{"formula": "sinoite (disilicon dinitride oxide)", "case": "interstitial Co, lowest-energy state along the hop path", "xc": "HSE06", "remark": "a rival form or path lies close; the supercell may bias an open shell's anisotropy; not checked against measurements", "lowest principal value of the elastic dipole (positive if it expands the crystal) (charge 0) [eV]": -5.1, "middle principal value of the elastic dipole (positive if it expands the crystal) (charge 0) [eV]": -2.2, "highest principal value of the elastic dipole (positive if it expands the crystal) (charge 0) [eV]": -1.4}
{"formula": "amorphous In-Ga oxide (In:Ga = 1:1)", "case": "In atom (bonded to 5 O; 3.60 Å from the defect) at interstitial H (charge -1; as H on metal; nearest metals In at 1.8 Å, In at 2.1 Å, Ga at 2.7 Å, In at 3.2 Å and Ga at 3.4 Å)", "xc": "HSE06 on r2SCAN geometries", "remark": "such values missed their lab check, which had only other elements; a learned potential made the glass; usually not the lowest form at this charge; includes a lasting rearrangement of the glass", "quadrupole coupling C_Q of ¹¹⁵In [MHz]": 208}
{"formula": "hydroxylated wurtzite ZnO(0001) with a bridging OH density of 5.6 × 10¹⁴ cm⁻²", "case": "surface O atom (bonded to Zn, and to Si of the adsorbate; accepting an H bond from O; 0.6 Å above the adsorbate-free surface's top heavy atom) beside reacted SiH2I2 (split into SiH2 (on O) and 2 × I (on Zn)), 0.92 nm⁻² coverage", "xc": "r2SCAN ΔSCF on r2SCAN+rVV10 geometries", "remark": "its lab check passed, but had no case like this; the slab has an unscreened polarization field; other products may be lower", "final-state (screening) part of the O 1s shift (relative to the substrate's own line) [eV]": 0.91}
{"formula": "freestanding Hf0.5Zr0.5O2 membrane with (010) faces and 6 cation layers, derived from the polar oIII polymorph (Pca2_1)", "case": "[001] polar axis, layer-by-layer Hf/Zr ordering, biaxial strain ε = -1.5%, adsorbate-free", "xc": "r2SCAN on r2SCAN+rVV10 geometries", "remark": "not checked against measurements; it may have no barrier to the lower form; only metastable", "surface energy (mean of both faces, relative to the equally strained crystal) [J/m²]": 2.03, "energy relative to the bulk monoclinic (P21/c) phase without strain [meV per cation]": 625.4, "magnitude of the difference between its faces' vacuum levels [eV]": 0.00}
{"formula": "4H-carborundum", "sg": "P6_3mc, no. 186", "case": "substitutional Ga impurity at the Si site neighboring a substitutional B impurity at the C site, 4H polytype, charge -1, spin 1/2, on the hexagonal site of Si and the quasi-cubic site of C, about Cs symmetry, nucleus: Ga with 3 C at 1.98 Å and 1 B at 2.12 Å, part of the defect, 2.12 Å from the atom with the most spin", "xc": "HSE06", "quadrupole coupling eQVzz/h of ⁶⁹Ga [MHz]": 37.3, "field-gradient asymmetry η": 0.04, "net spin on the atom (in its Voronoi cell) [electrons]": 0.150, "net s spin on the atom (in its PAW sphere) [electrons]": 0.008, "net p spin on the atom (in its PAW sphere) [electrons]": 0.122, "net d spin on the atom (in its PAW sphere) [electrons]": 0.016}
{"formula": "interstitial O atom close to the interface of amorphous HfO2 with single-layer WS2", "case": "0.1 Å into the monolayer WS2 from interface 1, bonded to 1 S at charge 0, bonded to 1 H + 1 Hf at charge -2", "xc": "HSE06+D3(BJ)", "remark": "one site in one model; its depth differs with its charge", "net spin moment (charge state -1) [μB]": 1, "length of the O atom's shortest bond, to Hf (charge state -1) [Å]": 2.116, "intrinsic atomic orbital (IAO) charge of the O atom (charge state -1) [e]": -0.59, "largest Hirshfeld spin of one atom, on O (charge state -1) [μB]": 0.66}
{"formula": "bare InN(10-10) surface", "case": "reaction PH3(g) → PH2* + H* (dissociative adsorption; PH2 goes to the N atom and H to the In atom) at two bonded surface atoms (bare In and bare N), periodic surface cell, 1.61 nm²", "xc": "transition-state theory on RPBE//r2SCAN+rVV10", "remark": "r2SCAN+rVV10 missed its lab check on barriers", "log10 of the rate of crossing the barrier in s⁻¹ (from the gas at 1 Torr, per free site, 400 °C)": 0.0, "log10 of the rate of crossing the barrier in s⁻¹ (from the gas at 1 Torr, per free site, 550 °C)": 0.3, "log10 of the rate of crossing the barrier in s⁻¹ (from the gas at 1 Torr, per free site, 700 °C)": 0.6, "log10 of the rate constant of crossing the barrier in s⁻¹ (from the adsorbed state, 400 °C)": 6.3, "log10 of the rate constant of crossing the barrier in s⁻¹ (from the adsorbed state, 550 °C)": 7.3, "log10 of the rate constant of crossing the barrier in s⁻¹ (from the adsorbed state, 700 °C)": 8.0}
{"formula": "zincblende ZnS(110) surface with one H2S adsorbed per surface Zn atom and 1/3 of the molecules dissociated to SH + H", "case": "loss peak (mostly the S-H stretch of hydrogen-bonded SH2 bonded to Zn) in the infrared difference spectrum (after less before, reacting groups only, field normal to the surface, 20 cm-1 line width) of the step S-H* + SiMe3(NMe2) → S-SiMe3* + HNMe2, supercell cross-section 1.2 nm²", "xc": "r2SCAN+rVV10", "remark": "not checked against measurements; the product may have lower forms", "infrared intensity lost (per cell, as that of one line of the same height) [km/mol]": 37}
{"formula": "reaction Al(C2H5)(EtCp)* → Al(C2H5)* + (EtCp)* on Al/Ru-terminated RuAl(110)", "xc": "rev-vdW-DF2", "Al-C distance in the transition state (breaking bond) [Å]": 2.69, "magnitude of the transition state's imaginary frequency (rigid slab) [cm-1]": 104, "net Bader charge on the adsorbate in the transition state [e]": 0.17, "zero-point correction to the forward barrier [eV]": 0.00}
{"formula": "gas-phase ligand-exchange reaction MoI4 + SiH3N(CH3)2 → Mo(N(CH3)2)I3 + SiH3I", "xc": "PBE0-D3(BJ)//ωB97X-D3(BJ)", "remark": "not checked against measurements", "activation enthalpy at 298 K (from separated reactants, triplet path) [kJ/mol]": 15.4}
{"formula": "SiH3Cl* → SiH3* + Cl* step on Si-terminated NiSi2(111) at a CH2CHCH2 precoverage of 5.2 nm⁻²", "case": "cell cross-section 1.15 nm^2", "xc": "r2SCAN+rVV10//rev-vdW-DF2", "remark": "not checked against measurements; the surface itself rearranges; the layer has a lower arrangement that the search missed; the search may have missed a lower arrangement of the layer", "reaction energy (each species adsorbed separately) [eV]": -0.67}
{"formula": "O_i near the a-HfO2/a-In3GaZn2O8 interface", "case": "4.3 Å into the amorphous In3GaZn2O8 from interface 2, bonded to 2 In + 2 Zn at charge +2, bonded to 3 In + 1 Zn at charge -2, Fermi level at the VBM of amorphous In3GaZn2O8, against O2 molecules", "xc": "HSE06", "remark": "one site in one model; includes a wider rearrangement of the stack; not converged with the cell's size; not checked against measurements", "formation energy (charge -1) [eV]": 2.98, "formation energy (charge -2) [eV]": 3.85}
{"formula": "beta-trisilicon tetranitride", "case": "N vacancy neighboring a substitutional Hf impurity at the Si site, charge -3, on the N site with 3 Si at 1.73 to 1.74 Å, atom: Si with 3 N at 1.82 to 1.84 Å, 1.6 Å from the defect", "xc": "r2SCAN ΔSCF", "remark": "such values missed their lab check; the frozen core may make Si's shifts 10 to 20% too large", "core-level Si 2p binding-energy shift (relative to the perfect crystal) [eV]": -3.45, "initial-state part of the Si 2p shift (relative to the perfect crystal) [eV]": -2.86, "final-state (screening) part of the Si 2p shift (relative to the perfect crystal) [eV]": -0.59}
{"formula": "chromium solute at the Σ11[1-10](113) symmetrical tilt grain boundary in face-centered cubic copper", "case": "one impurity atom per 0.85 nm²", "xc": "RPBE", "remark": "the same calculation in r2SCAN missed its lab check", "segregation energy from a substitutional site in bulk Cu (negative if bound) (most stable site) [eV]": -0.07}
{"formula": "hexagonal lanthanum sesquioxide", "case": "substitutional Bi impurity at the La site, charge +1, spin 1/2, about C3v symmetry, nucleus: La with 7 O at 2.37 to 2.77 Å, 4.67 Å from the atom with the most spin, mean of 3 alike", "xc": "PBEsol on HSE06 geometries", "remark": "this charge is never the stable one", "net spin on the atom (in its Voronoi cell) [electrons]": 0.001}
{"formula": "anatase TiO2(001) with 4.7 terminal OH groups per nm², hydroxylated", "case": "etch step *Ti + *OH + HI(g) → *Ti-I + H2O(g) (HI turning OH into H2O), 1.28 nm^2 surface supercell", "xc": "HSE06-D3(BJ)//r2SCAN+rVV10", "remark": "not checked against measurements; a barrierless path may exist; a higher saddle may lie on the way; the saddle covers only a later part of the step; the saddle covers only part of the step; the saddle may be that of another motion", "reverse barrier (from the adsorbed products) [eV]": 0.36}